First-principles data

When ZnRuGa (Cmcm) is calculated with HSE, the frequency of the lowest Γ-point optical mode (negative values denote imaginary frequencies) is 58.35 1/cm. We ran PET-OMat-S (machine-learned potential) on B3P2Bi (P3m1) and found that its cell volume per atom is 14.6 Å3/atom. We ran MS1 on CaH4O2BrCl (Imm2) and found that its formation enthalpy is -1.49 eV per atom. When ordered W0.5Mo0.5Ru (Cmmm) is calculated with GGA-PBEsol, the frequency of the lowest Γ-point optical mode (negative values denote imaginary frequencies) is 71.84 1/cm, the electron-phonon coupling constant λ is 0.907 and the average distance an electron travels between collisions at 300 K is 4.291 nm. When Pd4Al3 (Immm) is calculated with GGA-PBEsol, the bulk modulus is 160 GPa. When CsRbGeBr4 (I4mm) (-2% biaxial strain in the (110) plane) is calculated with MACE-MPA-0+D3(BJ) (machine-learned potential), the cell volume per atom is 37.2 Å3/atom. We ran CHGNet 0.3.0 (machine-learned potential) on Mg2ScSn (P4/mmm) (-1.2% biaxial strain in the (001) plane) and found that its cell volume per atom is 22.2 Å3/atom. We ran CHGNet 0.3.0 (machine-learned potential) on HfTa2WO10 (P4mm) (+5.4% [110]/[001] shear strain) and found that its frequency of the lowest Γ-point optical mode (negative values denote imaginary frequencies) is 13.36 1/cm.